Computed values

K2CdSnS4(100) surface [C2], slab thickness = 10.6 Å by DFT (PBEsol) → E_vac − E_VBM 5.8 eV
GaNbO4 [I-4], Ge_Ga center, 1/4 substitution by DD-RSH-CAM → calculated max. energy gap near EF 5.647 eV, calculated gap between the highest occupied and lowest unoccupied levels 3.210 eV, net spin magnetization integrated over the cell 1 μB, maximum local spin moment 0.304 μB